Calculated properties

When Fe₂Pt₃Pd₃ (space group P4mm) ((001) plane strained biaxially by +1.6%) is calculated with DFT (PBEsol), the εzz (z normal to the (001) plane) is -2.002 %.